B + Ca system (two neutral atoms in free space), most stable electronic state found | scalar-relativistic r2SCAN | E(HOMO) at a distance of 1.4 Å: -3.17 eV | E(HOMO) at a distance of 1.5 Å: -2.84 eV | E(HOMO) at a distance of 1.6 Å: -2.57 eV | E(HOMO) at a distance of 1.8 Å: -3.32 eV | E(HOMO) at a distance of 2 Å: -3.60 eV | E(HOMO) at a distance of 2.2 Å: -3.71 eV
Ge + Sn system (two neutral atoms in free space), most stable electronic state found | scalar-relativistic r2SCAN | E(HOMO) at a distance of 1.3 Å: -6.68 eV | E(HOMO) at a distance of 1.4 Å: -6.45 eV | E(HOMO) at a distance of 1.5 Å: -6.24 eV | E(HOMO) at a distance of 1.6 Å: -6.04 eV | E(HOMO) at a distance of 1.8 Å: -5.68 eV | E(HOMO) at a distance of 2 Å: -5.31 eV
Ar + Cr system (two neutral atoms in free space), most stable electronic state found | scalar-relativistic r2SCAN | E(HOMO) at a distance of 1.8 Å: -2.89 eV | E(HOMO) at a distance of 2 Å: -3.04 eV | E(HOMO) at a distance of 2.2 Å: -3.22 eV | E(HOMO) at a distance of 2.4 Å: -3.39 eV | E(HOMO) at a distance of 2.6 Å: -3.53 eV | E(HOMO) at a distance of 2.8 Å: -3.63 eV
an isolated pair of neutral Ca atoms, lowest electronic state found | scalar-relativistic r2SCAN | E(HOMO) at a distance of 1.8 Å: -2.22 eV | E(HOMO) at a distance of 2 Å: -2.69 eV | E(HOMO) at a distance of 2.2 Å: -2.89 eV | E(HOMO) at a distance of 2.4 Å: -2.83 eV | E(HOMO) at a distance of 2.6 Å: -2.69 eV | E(HOMO) at a distance of 2.8 Å: -3.10 eV